{"compound": "Ga diffusion within the Σ5 symmetric tilt grain boundary with (210) boundary plane and [001] tilt axis in fcc Al", "method": "DFT (PBEsol)", "remark": "the same calculation in r2SCAN missed its lab check; may depend on the cell's width", "migration activation energy Em of interstitial(cy) Ga parallel to [1-20] [eV]": 0.67}